Calculated properties

formula; symmetry; system; theory; remark; ⁵⁷Fe isotropic HFC constant [MHz]; iron-57 axial hyperfine constant (A∥ − A_iso)/2 [MHz]
monoclinic gallium oxide; -; substitutional Mg impurity at the Ga site next to a substitutional Fe impurity at the Ga site, charge 0, spin 2, on the Ga site with 6 O at a mean 2.00 Å and the Ga site with 6 O at a mean 2.00 Å, about C1 symmetry, nucleus: Fe with 6 O at 1.79 to 2.10 Å, part of the defect and with the most spin; HSE06; "transition-metal guests' couplings missed their lab check; the orbital term is left out, and may be large"; -17.1; 3.22
wurtzite gallium nitride; -; substitutional Sc impurity at the Ga site next to a substitutional Fe impurity at the Ga site, charge 0, spin 5/2, about C1 symmetry, nucleus: Fe with 4 N at 1.94 to 1.97 Å, part of the defect and with the most spin; HSE06; "transition-metal guests' couplings missed their lab check; the orbital term is left out, and may be large"; -15.3; 0.08
wurtzite aluminum nitride; #186; substitutional Fe impurity at the Al site, charge 0, spin 5/2, about C3v symmetry, nucleus: Fe with 4 N at 1.95 to 1.97 Å, part of the defect and with the most spin; DD-PBE0 on HSE06 geometries; "transition-metal guests' couplings missed their lab check; the orbital term is left out, and may be large"; -15.2; 0.04